Compound & Symmetry & Theory & ΔH$_{f}$ [eV/atom] \\
\hline
triclinic Ga$_{2}$IClBr$_{4}$ & P1, triclinic & HSE06+D3(BJ) & -1.06 \\